DFT results

| Crystal | System | Functional | Remark | Average metal–chlorine bond distance for Cl bonded to 2 cations at the negatively poled surface [Å] | Average Bader charge of 2-fold cation-coordinated chlorine at the negatively polarized surface [e] | Average metal–oxygen bond distance for O bonded to 2 cations at the negatively poled surface [Å] | Average Bader charge of 2-fold cation-coordinated oxygen at the negatively polarized surface [e] | Average metal–oxygen bond distance for O bonded to 3 cations at the negatively poled surface [Å] | Average Bader charge of 3-fold cation-coordinated oxygen at the negatively polarized surface [e] |
|---|---|---|---|---|---|---|---|---|---|
| unsupported 6-cation-layer (100) slab cleaved from ferroelectric o-Hf₀.₅Zr₀.₅O₂ (Pca21) | P_s along c, interleaved Hf and Zr atomic layers, double-sided HCl adsorption, 1 per side per 26 Å² cell | r2SCAN+rVV10 | not checked against measurements | 2.60 | -0.65 | 1.98 | -1.22 | 2.12 | -1.33 |